Computed values

Task: estimate the MACE-MPA-0 (machine-learned potential) result for LaYTa2O8 in I-4.
Answer: E_form -3.41 eV/atom

Task: estimate the r²SCAN result for tetragonal AgIn₃P₂Se₂ in P4̄m2, No. 115.
Answer: E_form -0.45 eV/atom

Task: estimate the rev-vdW-DF2 result for Al5NAs2Sb2 in R3m (remark: doubtful: it includes the strain energy of another functional's geometry).
Answer: E_form -0.24 eV/atom

Q: What does vdW-DF-cx give for rhombohedral BaLa₂Cu in R3̄m, No. 166?
A: The E_form is 0.17 eV/atom.

Q: What does GGA-PBEsol give for YAuSnS3 in Cmcm?
A: The E_form is -1.04 eV/atom.

Task: estimate the r²SCAN result for cubic FeNbF₆ in Fm3̄m, No. 225.
Answer: E_form -2.90 eV/atom

Task: estimate the HSE result for Ti4Si2CN in P-3m1.
Answer: E_form -1.11 eV/atom

Task: estimate the MS-B86bl result for MgLa2FeO6 in C2/m (remark: doubtful: it includes the strain energy of another functional's geometry).
Answer: E_form -2.63 eV/atom

Task: estimate the r²SCAN result for Li3TaS3Te in R3m.
Answer: E_form -1.23 eV/atom

Task: estimate the r²SCAN result for Ba4RhAu in C2/m.
Answer: E_form -0.41 eV/atom

Q: What does GGA-PBEsol give for hexagonal TiNi₃ in P6₃/mmc, No. 194?
A: The E_form is -0.50 eV/atom.
In the lab, TiNi3 (hexagonal, P63/mmc) shows a formation enthalpy of -33.5 kcal/mol (298 K).

Task: estimate the vdW-DF-C09 result for CoCuSn3 in P63mc.
Answer: E_form 0.01 eV/atom

Task: estimate the GGA-PBEsol result for orthorhombic La₂YBiTe₂ in Imm2, No. 44.
Answer: E_form -1.37 eV/atom

Q: What does rev-vdW-DF2 give for trigonal La₂SnBr₂ in P3̄m1, No. 164?
A: The E_form is -1.60 eV/atom.

Q: What does N12 give for Zr2CdN in Cmcm?
A: The E_form is -0.97 eV/atom.

Q: What does GGA-PBEsol give for CaPd3Si2 in P6/mmm?
A: The E_form is -0.79 eV/atom.

Q: What does GGA-PBEsol give for tetragonal Ca₅PdAg₄ in P4/mmm, No. 123?
A: The E_form is -0.36 eV/atom.

Q: What does DFT-LDA give for hexagonal ZnWN₂ in P6₃/mmc, No. 194 (remark: doubtful: it includes the strain energy of another functional's geometry)?
A: The E_form is -0.61 eV/atom.

Q: What does PET-OMat-S (machine-learned potential) give for Zr3Pd2Ni2Bi2As2 in Pm?
A: The E_form is -0.57 eV/atom.

Task: estimate the HSE result for SrY2S3 in P-3m1 (started as P-3m1 (form 2)) (remark: doubtful: it includes the strain energy of another functional's geometry).
Answer: E_form -2.21 eV/atom

Task: estimate the MACE-MPA-0 (machine-learned potential) result for rhombohedral Zr₂Au₂C in R3̄m, No. 166.
Answer: E_form -0.60 eV/atom

Q: What does GGA-PBEsol give for trigonal Cs₂ReF₆ in P3̄m1, No. 164?
A: The E_form is -2.50 eV/atom.

Q: What does r2SCAN+D3(BJ) give for trigonal IrTeF in P3m1, No. 156?
A: The E_form is -0.75 eV/atom.

Task: estimate the optB88-vdW result for cubic PdTe in F4̄3m, No. 216.
Answer: E_form -0.02 eV/atom
In experiments on PdTe (P63/mmc), the formation enthalpy is -9 kcal/mol (298 K).

Q: What does SCAN give for SbTe in Fm-3m?
A: The E_form is 0.00 eV/atom.

Q: What does GGA-PBEsol give for rhombohedral LaNi₄Ga₂Al in R3̄m, No. 166?
A: The E_form is -0.50 eV/atom.

Q: What does PET-OMAD-S (machine-learned potential) give for monoclinic TiMo₃SSe₇ in Pm, No. 6 (remark: doubtful: it includes the strain energy of another functional's geometry)?
A: The E_form is -0.80 eV/atom.

Q: What does PBEsol+D3(BJ) give for GaB2P3 in Imm2 (remark: doubtful: it includes the strain energy of another functional's geometry)?
A: The E_form is -0.27 eV/atom.

Task: estimate the MACE-MPA-0 (machine-learned potential) result for cubic Pd₃Sn in Fm3̄m, No. 225.
Answer: E_form -0.46 eV/atom

Q: What does PBEsol+D3 give for Ba3As2N in P-62m (remark: doubtful: it includes the strain energy of another functional's geometry)?
A: The E_form is -0.78 eV/atom.

Q: What does MS0 give for CdSnSSe in P63mc (remark: doubtful: it includes the strain energy of another functional's geometry)?
A: The E_form is -0.28 eV/atom.

Task: estimate the r2SCAN+rVV10 result for orthorhombic Sr₃MnFeO₇ in Cmcm, No. 63 (remark: not the ground state; doubtful: it includes the strain energy of another functional's geometry).
Answer: E_form -2.64 eV/atom